With PBEsol on r2SCAN geometries, we obtain for one impact of a neutral 8 eV He atom on bare W(100) slab (incident along the normal, on a line that passes 1.45 Å from W at the top and 1.70 Å from W at the top, slab at 0 K, at the moment of the greatest force on the projectile) (remark: not checked against measurements; one trajectory, not a mean) a potential energy change ΔE_pot from the resting slab and far-off projectile of 5.90 eV.
With r2SCAN+rVV10 on r2SCAN geometries, we obtain for one impact of a neutral 4 eV Xe atom on bare Pt(111) slab (projectile launched 45° from the normal, aimed to miss one top-layer platinum atom by 1.31 Å and another by 1.61 Å, 0 K substrate, taken when the projectile feels the strongest force) (remark: not checked against measurements; one trajectory, not a mean) a potential energy change ΔE_pot from the resting slab and far-off projectile of 1.17 eV.
Calculations on one impact of a neutral 5 eV H atom on fluorinated (1̄11)-oriented surface of monoclinic-phase HfO₂ with fluorine at 18.3 atoms per square nanometre (incident along the normal, aimed at a point 0.1 Å from the highest Hf atom, on a line that passes 0.54 Å from F 1.8 Å above the top and 0.10 Å from Hf at the top, slab at 0 K, at the moment of the greatest force on the projectile) with r2SCAN+rVV10 on r2SCAN geometries (remark: not checked against measurements; one trajectory, not a mean) yield a potential energy change ΔE_pot from the resting slab and far-off projectile of 2.77 eV.
With r2SCAN, we obtain for one impact of a neutral 15 eV Ar atom on Si(100)-2×1 fully covered by Br-Si-Si-Br dimers (incident along the normal, aimed at a point 0.1 Å from the highest atom, which is Br, on a line that passes 0.10 Å from Br 2.1 Å above the top and 0.70 Å from Si at the top, slab at 0 K, at the moment of the greatest force on the projectile) (remark: not checked against measurements; one trajectory, not a mean) a potential energy change ΔE_pot from the resting slab and far-off projectile of 10.78 eV.